Calculated properties

DFT-PBEsol gives S at the As position (6-fold site) in orthorhombic SrCaZnAs2 (space group #36) (site fraction 1/12) (remark: doubtful) a substitutional energy of -0.50 eV. SevenNet-l3i5 (machine-learned potential) predicts that Ti substituting for Zr in Mg3Zr2 (space group R-3m) (1 in 14) has a substitutional energy of 0.06 eV. DFT-PBEsol gives S substituting for Se in chalcopyrite CuAlSe2 (space group I-42d) (1 in 16) a substitutional energy of -0.44 eV. hybrid DFT (HSE06) gives Na substituting for Pb (next to 1 S and 5 Te) in Pb6STe5 (space group P-1) (1 in 12) (remark: doubtful: it includes the strain energy of another functional's geometry) a substitutional energy of -0.35 eV. MACE-MPA-0 (machine-learned potential) predicts that Sn at the Ge position (9-fold site) in trigonal WCoGe (space group #157) (site fraction 1/9) has a substitutional energy of 1.05 eV. DFT-PBEsol predicts that Co at the Mn position in cubic TiMnRuAl (space group #216) (site fraction 1/8) (remark: doubtful) has a substitutional energy of -0.99 eV. DFT (r2SCAN) predicts that Rh at the W position in hexagonal WAl5 (space group #182) (site fraction 1/8) (remark: doubtful) has a substitutional energy of -0.86 eV. PET-MAD-S 1.6 (machine-learned potential) gives Ge at the Sn position in cubic K2TaSnO6 (space group #225) (site fraction 1/4) a substitutional energy of 0.82 eV.